Computed values

Q: What does RPBE-D3//r2SCAN+rVV10 give for adsorption of Cr(acac)3 on hydroxylated α-Al₂O₃(0001) carrying 15.3 bridging OH per nm² (molecular adsorption, coverage 0.73 nm⁻²) (remark: not checked against measurements)?
A: The energy of adsorption, negative when adsorption is favorable is -0.96 eV.